DFT results

amorphous InGaZnO4 (cooled at 270 K/ps), Zn atom (bonded to 5 O; to 4 O without the defect; 3.47 Å from the defect) at an O vacancy holding one H (charge -1; as H on metal; the missing O was bonded to 2 In and 2 Zn; nearest metals Zn at 1.9 Å, In at 2.0 Å, In at 2.5 Å, Zn at 2.8 Å and In at 3.5 Å) by DFT-r2SCAN (remark: such values missed their lab check; a learned potential made the glass; metals trap two of the electrons, and in HSE06 such forms are almost never as stable as charge +1; includes a lasting rearrangement of the glass) => ⁶⁷Zn quadrupolar coupling constant C_Q 22.3 MHz, asymmetry ηQ of the quadrupole coupling tensor 0.47
reaction TiCl4(g) + 4 SiH4(g) → TiSi2(s) + 2 SiCl2(g) + 8 H2(g) by r²SCAN+rVV10//rev-vdW-DF2 (remark: this method missed its lab check, putting depositions too far uphill) => ZPE-uncorrected reaction energy (electronic energies only) 3.18 eV, ΔG_rxn (200 °C, each gas at 1 bar) 0.11 eV, ΔG_rxn (300 °C, each gas at 1 bar) -0.47 eV, ΔG_rxn (400 °C, each gas at 1 bar) -1.06 eV
amorphous Si3N4 with 4.3 NH2 and 4.3 NH per nm², inhibitor layer of phenol (bound by phenol → C6H5O* + H*, opening a bond of the surface), 1.16 nm² cell by rev-vdW-DF2//r²SCAN+rVV10 (remark: r2SCAN+rVV10 missed its lab check on layers' densities and losses; one patch of a glass that a learned potential made; sensitive to the site; the slab has a lower form) => areal density at saturation (limit: no sites left, or further molecules bound more than 0.6 eV less strongly than the first) 1.7 molecules per nm²
α-quartz SiO2 [P3221], B on Si's site next to Ge on Si's site, charge 0, spin 1/2, about C1 symmetry, nucleus: Ge with 4 O at 1.72 to 1.77 Å, part of the defect, 1.77 Å from the atom with the most spin by DD-PBE0 on HSE06 geometries (remark: the isotropic part lacks core polarization) => isotropic ⁷³Ge hyperfine constant 25.2 MHz, anisotropic ⁷³Ge hyperfine coupling constant b (A∥ = a + 2b) 0.59 MHz
Hf substituting for one Ir atom 0.7 Å beneath the stepped Ir(211) surface by r²SCAN+rVV10 on rescaled rev-vdW-DF2 geometries (remark: the same calculation in rev-vdW-DF2 missed its lab check on pure metals) => substitutional formation energy E_form (Hf supplied by solid hafnium, Ir removed to solid iridium) -3.27 eV, energy change on moving the impurity to this site from an equivalent site 4.6 Å below the surface -0.82 eV
amorphous In-Ga-Zn oxide (In:Ga:Zn = 1:1:4), O atom (bonded to 4 Zn; 3.03 Å from the defect) at an O vacancy (charge 0; the missing O was bonded to 1 Ga and 3 Zn; nearest metals Zn at 1.5 Å, Ga at 1.6 Å, Zn at 2.2 Å, Zn at 2.6 Å and Zn at 2.8 Å) by DFT-r2SCAN (remark: not checked against measurements; a learned potential made the glass; includes a lasting rearrangement of the glass; with the core hole its sign may differ) => ΔEB(O 1s, initial state) with respect to the pristine-film O average -0.06 eV, initial-state O 1s core-level binding energy shift relative to the same atom in the defect-free structure -0.08 eV
Pt [Fm-3m, cubic], Au on Pt's site at the intrinsic stacking fault on (111) by DFT-r2SCAN (remark: this method missed its lab check) => change in fault energy per 1% of sites, estimated for a dilute random solid solution -3.0 mJ/m²
one Li atom on suspended single-layer 1H-MoS2 with two adjacent S2 double vacancies, each an empty column, adsorption geometry, 77-atom sheet under periodic boundary conditions by HSE06+rVV10 on r²SCAN+rVV10 geometries => highest occupied level relative to vacuum on the atom side -5.66 eV, lowest unoccupied level relative to vacuum on the atom side -4.48 eV
gaseous Ge(NMe2)(OH)3 by PBE0-D3(BJ) => d(Ge-N), centre to ligand 1.796 Å, d(Ge-O), centre to ligand 1.765 Å, partial charge on the central Ge from IAO population analysis 1.60 e, net Bader charge on the Ge center 2.42 e
B2 RuAl [Pm-3m, cubic] by r²SCAN + Boltzmann transport (remark: this method missed its lab check) => phonon-limited electrical resistivity at 295 K 6.68 micro-ohm cm, phonon-limited electrical resistivity at 373 K 8.65 micro-ohm cm, phonon-limited electrical resistivity at 673 K 16.1 micro-ohm cm
Ru(cyclo[C(CHCH3)CHCHCHCHCH]) adsorbed on Ru(0001) by rev-vdW-DF2 (remark: this method missed its lab check) => formation energy relative to Ru(s), CH4(g) and H2(g) 6.68 eV
bare, unpassivated (10-10) GaN, S atom (in C2H5S; bonded to C, and to Ga of the surface) of reacted EtSH (split into C2H5S (on Ga) and H (on N)), adsorption density 1.01 nm⁻² by HSE06 ΔSCF on r²SCAN+rVV10 geometries (remark: not checked against measurements; other products may be lower) => S 2p3/2 core-level shift relative to S bonded to H and C in gas-phase ethanethiol -2.73 eV
As1 Ta1 [I41md, tetragonal], free-standing 0.8 nm diameter [100] nanowire, 10 atoms per unit cell, composition Ta5As5 by DFT-r2SCAN (remark: this method missed its lab check on elements' work functions) => work function Φ 4.05 eV
(10-10) 180° domain wall in wurtzite ZnS, zigzag IDB*, -4% biaxial strain in the c-plane by HSE06 on r²SCAN+rVV10 geometries (remark: not checked against measurements) => domain wall energy 182.5 mJ/m², ΔE‡ for a one-step displacement of the whole domain wall, per wall area 322.5 mJ/m²
amorphous indium yttrium oxide with In:Y = 5:1 by DFT-r2SCAN (remark: a learned potential made the glass; not checked against measurements) => average In–O bond distance 2.185 Å, average Y–O bond distance 2.367 Å, average coordination number around In atoms 5.57, average coordination number around Y atoms 6.80, average coordination number around O atoms 3.85
bare Mo(110), reaction Mo(CO)6 → Mo(CO)6* (between the inhibitors) at a full inhibitor layer of (dimethylamino)trimethylsilane (bound by SiMe3(NMe2) → SiC5H14N* + ½ H2; 2.0 per nm²), 1.54 nm² cell by optB88-vdW//r²SCAN+rVV10 (remark: not checked against measurements; the inhibitors move aside, over an unknown barrier; the top may be a constrained point on the way into the layer) => ETS relative to the separated reactants 0.40 eV
NiSi [Pnma], interstitial N by RPBE (remark: not checked against measurements) => formation energy above that of the most favorable N site, at the Ni-rich extreme where the formation energy of a native defect falls to zero 0.00 eV, formation energy above that of the most favorable N site, at the Si-rich extreme where the formation energy of a native defect falls to zero 1.62 eV, relative formation energy of N (most stable site = 0) at chemical potentials midway between the two limits 0.68 eV
gas-phase reaction SbH2(OEt) → SbH3 + MeCHO by PBE0-D3(BJ) (remark: not checked against measurements) => heat of reaction at 298 K (ΔH, negative if exothermic) 67.1 kJ/mol, ΔS_rxn at 298 K and 1 bar 158 J/(mol K)
rutile TiO2 with 1 Zr for Ti in 8 formula units, (101) film clamped to the lattice of RuO2, space group P-1, the ideal rutile cell's axes, single domain at 0 K and fixed strain by r²SCAN+rVV10 with PBEsol's Born charges and ε∞ (remark: this method missed its lab check; functionals disagree on whether it's polar; for one orientation of the dopants; undoped rutile TiO2 comes out much too soft) => out-of-plane dielectric constant between fields of ±1 MV/cm 263, change in out-of-plane polarization from 0 to 1 MV/cm 23.21 μC/cm², out-of-plane Wst at 1 MV/cm 8.24 J/cm³
gas-phase reaction ZnMe(OtBu) → ZnMe(OH) + Me2C=CH2 by PBE0-D3(BJ) (remark: not checked against measurements) => single-step enthalpy barrier at 298 K 244.7 kJ/mol, single-step entropy of activation, ΔS‡, at 298 K and 1 bar 8 J/(mol K)
aqueous cleavage of the Si-O bond of Si(OH)2-O in the ring Si(OH)2O(Si(OH)2O)3 (a cluster model of SiO2) by acid hydrolysis with H3O⁺, with 3 extra explicit water molecules and 1 M etchant, via an associative route by PBE0-D3(BJ)/SMD//B3LYP-D4 (remark: this method missed its lab check; in ωB97M-V/SMD it lies below a neighboring minimum, so is no barrier from that side; probably too high, as the hydronium must stay beside the bond) => relative Gibbs energy of TS1 (Si-O formation, 25 °C, separated reactants taken as zero) 65.0 kJ/mol, TS2 free energy referenced to the free reactants (H-transfer step, T = 25 °C) 76.5 kJ/mol
aminated monoclinic HfO2(001), with 3.8 bridging NH2 and 3.8 bridging OH per nm², recoil ejection of OH from the surface, OH launched as a whole with 8.422 eV along the outward normal, its O having 2 bonds to surface Hf and lying 1.69 Å below the outermost atom, 1.06 nm² surface cell, T = 0 K, single trajectory by r²SCAN molecular dynamics => potential energy gained by the system at time 51.53 fs 5.85 eV, potential energy gained by the system at time 63.35 fs 6.05 eV, potential energy gained by the system at time 75.2 fs 6.25 eV
gas-phase reaction Fe(C2H4)(CO)4 → Fe(C2H4)(CO)3 + CO by a collision-limit estimate on ωB97M-V//PBE0-D3(BJ) (remark: not checked against measurements; unsure, as CCSD(T) disagrees; a ground state's spin is unsure) => log10 of an upper bound on the high-pressure rate constant in s⁻¹ at 200 °C 6.0, log10 of an upper bound on the high-pressure rate constant in s⁻¹ at 300 °C 8.4, log10 of an upper bound on the high-pressure rate constant in s⁻¹ at 400 °C 10.1
gas-phase ion-pair formation e⁻ + GaMe2(OSiH3) → GaMe2⁺ + SiH3O⁻ + e⁻ by B2GP-PLYP-D3(BJ)//ωB97X-D3(BJ) (remark: not checked against measurements) => 0 K thermochemical threshold energy 7.69 eV
gas-phase reaction NH3 + SiH(OSiH3)3 → H2 + Si(NH2)(OSiH3)3, second reactant: a molecular model of a hydride; surface modeled: silica by transition-state theory with Eckart tunneling on PBE0-D3(BJ)//ωB97X-D3(BJ) (remark: not checked against measurements) => decadic logarithm of the reaction rate constant in cm³ per molecule per second at 100 °C in the high-pressure limit -31.9, decadic logarithm of the reaction rate constant in cm³ per molecule per second at 200 °C in the high-pressure limit -28.1, decadic logarithm of the reaction rate constant in cm³ per molecule per second at 300 °C in the high-pressure limit -25.5, decadic logarithm of the reaction rate constant in cm³ per molecule per second at 400 °C in the high-pressure limit -23.7
Σ13 (431)[-111] symmetric tilt grain boundary in L12 Al3Sc by DFT-r2SCAN (remark: not checked against measurements) => GBE 1.148 J/m^2, excess volume per area, ΔV/A 0.48 Å
the gas-phase dissociation SiMe2F2⁺ → SiMe2F + F⁺ by ωB97M-V//ωB97X-D3(BJ) (remark: not checked against measurements) => dissociation energy at 0 K 13.93 eV
non-crystalline In–Ga–Zn oxide with [In]:[Ga]:[Zn] = 2:1:1, Zn atom (bonded to 4 O; 3.80 Å from the defect) at an O vacancy (charge +2; the missing O was bonded to 3 In; nearest metals In at 2.2 Å, In at 2.5 Å, Ga at 2.7 Å, Zn at 2.7 Å and Zn at 2.8 Å) by DFT-r2SCAN (remark: such values missed their lab check; a learned potential made the glass; includes a lasting rearrangement of the glass) => ⁶⁷Zn quadrupolar coupling constant C_Q 18.8 MHz, asymmetry ηQ of the quadrupole coupling tensor 0.81
non-crystalline In–Ga–Zn oxide with [In]:[Ga]:[Zn] = 2:1:3, In atom (bonded to 5 O; 3.24 Å from the defect) at an O vacancy holding one H (charge -1; as H on metal; the missing O was bonded to 2 In and 2 Zn; nearest metals Zn at 1.9 Å, In at 1.9 Å, Zn at 2.3 Å, In at 2.6 Å and Zn at 3.7 Å) by DFT-r2SCAN (remark: such values missed their lab check, which had only other elements; a learned potential made the glass; it may ionize in a larger cell; metals trap two of the electrons, and in HSE06 such forms are almost never as stable as charge +1) => indium-115 quadrupolar coupling C_Q -287 MHz, asymmetry ηQ of the quadrupole coupling tensor 0.69
neutral K atom interacting with a neutral Sn atom in vacuum, lowest unrestricted SCF solution located by scalar-relativistic LDA (remark: unlike r2SCAN's) => net number of unpaired electrons at 0.5 Å 1, net number of unpaired electrons at 0.9 Å 1
2H-MoS2 [P63/mmc], Ir on Mo's site by DFT-HSE06 => shortest Ir–S separation, defect charge +1 2.32 Å, Ir off-site displacement, q = +1 0.28 Å, shortest Ir–S separation, defect charge 0 2.33 Å, Ir off-site displacement, q = 0 0.28 Å, shortest Ir–S separation, defect charge -1 2.27 Å, Ir off-site displacement, q = -1 0.58 Å
zinc-blende Si0.5Ge0.5 [F-43m, cubic], silicon vacancy defect (VSi), an ordered alloy, charge -2, spin 1, about C3v symmetry, nucleus: Si with 4 Ge at 2.40 to 2.41 Å, 2.41 Å from the atom with the most spin, mean of 3 alike by PBEsol on HSE06 geometries (remark: the ground state is unsure; rough, as it's sensitive to the k-mesh; the isotropic part lacks core polarization) => isotropic HFCC of ²⁹Si -4.38 MHz, anisotropic ²⁹Si hyperfine constant b (A∥ = a + 2b) -0.91 MHz